Simulation summary

At the GGA-PBEsol level, rutile-type TiO2 with 2 substitutional Al on the Ti sublattice and 1 vacancy on the O sublattice per 16-formula-unit cell (lowest arrangement found, (100) film at 0% biaxial strain, space group Cm, the ideal rutile cell's axes, single domain at 0 K and fixed strain) (remark: the same calculation in r2SCAN+rVV10 missed its lab check; functionals give different space groups; undoped rutile TiO2 comes out much too soft) shows a directionally averaged static relative permittivity ε_r of 169, a through-thickness static relative permittivity of 114, a static dielectric constant along a of 115, a b-axis static k value of 115 and a c-axis static dielectric constant of 278.
At the ωB97M-V/SMD//B3LYP-D4 with no outer waters level, the dication [Al(C5HF6O2)(H2O)4]²⁺ in water (octahedral, singlet, ligand bound by 2 carbonyl O; ligand, in any protonation state: hexafluoroacetylacetonate) shows an Al charge in Knizia's intrinsic atomic orbital scheme of 1.54 e, an intrinsic atomic orbital charge on the hexafluoroacetylacetonate ligand of -0.46 e, an average H2O ligand charge (IAO) of 0.23 e and a most positive IAO partial charge among the hydrogen atoms of 0.463 e.
According to r2SCAN+rVV10//rev-vdW-DF2, *N2H4 + *Cl → *NH2NH + *HCl on the mixed Hf/N-terminated HfN(100) surface (remark: the same calculation in rev-vdW-DF2 missed its lab check; the program warned about an electronic state; freeing the products takes more than this barrier; probably too high; only an estimate, as no saddle converged; a reactant or product has no intact minimum) has an activation energy relative to the separately adsorbed reactants of 1.85 eV.
At the r2SCAN-D4/SMD//B3LYP-D4 level, water-induced Ga–As bond scission in aqueous Ga(OH)2(H2O)-AsH2 (a molecular model of GaAs) (1 further explicit water, in pure water, hydrolysis) (remark: this method missed its lab check; the metal has fewer neighbors than in many solids, so may react far more easily than its film; the metal may hold too few waters; ωB97M-V's barriers on metals are below measured ones) shows an effective activation Gibbs energy at 25 °C (maximum rise above the lowest preceding minimum, reactants included) of 64.0 kJ/mol and a decadic logarithm of the Eyring–Polanyi rate per bond in s⁻¹ at 25 °C in neat water of 1.6.
At the r2SCAN+rVV10 level, an isolated slab with 8 metal-atom layers built from bulk P21/c ZrO2 in the (-101) orientation (ε_xx = ε_yy = +3%, clean slab) (remark: not checked against measurements) shows an effective coordination number (ECN) in cation layer 1 from the surface, top and bottom averaged of 4.8, an effective coordination number (ECN) in cation layer 2 from the surface, top and bottom averaged of 6.5, an effective coordination number (ECN) in cation layer 3 from the surface, top and bottom averaged of 6.9 and an effective coordination number (ECN) in cation layer 4 from the surface, top and bottom averaged of 6.6.
At the r2SCAN+rVV10//rev-vdW-DF2 level, the reaction Ir(cod)(Cp)* → Ir(cyclo[CCHCHCHCH])(cod)* + H* on Ir(111) (cod: 1,5-cyclooctadiene) (remark: this method puts whole depositions too far uphill) shows a reaction energy for separately adsorbed reactants and products of -3.14 eV.
According to ωB97X-D3(BJ), the reactant complex of the gas-phase ligand exchange MoO2Br2 + Al(CH3)3 → MoO2(CH3)Br + Al(CH3)2Br (singlet) has a d(Mo–Br) for the bond broken by the reaction of 2.36 Å, a Mo–Br Mayer BO (bond cleaved in the reaction) of 1.11, a d(Al–C) for the bond broken by the reaction of 1.98 Å, an Al–C Mayer BO (bond cleaved in the reaction) of 1.00, a Mo-C internuclear distance for the bond formed in going from reactants to products of 3.55 Å and a Mo-C MBO (bond formed on reaction) of 0.05.
According to ωB97M-V/SMD//B3LYP-D4, the aqueous cleavage of the B-N bond of B(OH)2-NHBH2 (a cluster model of boron nitride) by water (helped by H3PO4) (plus 3 explicit H2O, etchant conc. 1 M, proceeding associatively) (remark: this method missed its lab check) has an effective activation Gibbs energy at 25 °C (maximum rise above the lowest preceding minimum, reactants included) of 85.2 kJ/mol, a log10 of the Eyring rate constant per bond (s⁻¹) at 25 °C and 1 M etchant of -2.1 and a per-bond log_10(k_TST/L mol⁻¹ s⁻¹) at 25 °C in the dilute limit of -2.1.